hybrid DFT (HSE06) gives HfSi₅N₈ [I4̄, tetragonal] a calculated energy band gap of 4.69 eV.

DFT (LDA) predicts that ordered SnMoS₀.₅Se₃.₅ [P3m1, trigonal] (-0.8% biaxial strain in the (11-20) plane) has a calculated energy band gap of 0.00 eV.

vdW-DF-cx predicts that CuO [P4₂/mmc, tetragonal] has a calculated energy band gap of 0.00 eV.

DFT (PBE) predicts that AsTe [Fm3̄m, cubic] has a calculated energy band gap of 0.00 eV.

SCAN gives PdPtGeSi [Pm, monoclinic] (+0.5% biaxial strain in the (001) plane) a calculated energy band gap of 0.00 eV.

DFT (PBEsol) predicts that LuAlP₂ [P3m1, trigonal] has a calculated energy band gap of 1.51 eV.

hybrid DFT (HSE06) gives Al₃NPAs [P3m1, trigonal] (+1.2% uniaxial strain along [0001]) a calculated energy band gap of 0.00 eV.

DFT (PBE) gives cubic SrTiO₃ [Pm3̄m, cubic] a calculated energy band gap of 1.83 eV. Measurements on it find a band gap of 3.2 eV (298 K).

HSE06@PBE gives K₅AgTe₃ [P6̄2m, hexagonal] a calculated energy band gap of 1.89 eV.

HSE06@PBE gives GaAlSe₃ [C2/m, monoclinic] a calculated energy band gap of 1.08 eV.

HSE06@PBE predicts that ordered InP₀.₅As₀.₅ [P3m1, trigonal] (P3m1 order with 38% unlike pairs) has a calculated energy band gap of 0.73 eV.

DFT (r2SCAN) gives ScAlO₃ [R3c, rhombohedral] (on the lattice of InAlO3) a calculated energy band gap of 5.17 eV.